First-principles data

Mg2SeS (Fmm2) | HSEsol | E_mix (ref. MgSe and MgS, both I-43m): 2.223 meV/atom
Sn3Se3S (P21/m) | r²SCAN+rVV10 | lattice parameter a: 8.914 Å | lattice constant b: 3.955 Å | lattice constant c: 10.58 Å | crystal density: 5.671 g/cc | mean nearest-neighbour (NN) spacing: 2.659 Å | ∠(a, c) of the conventional cell: 101.1 deg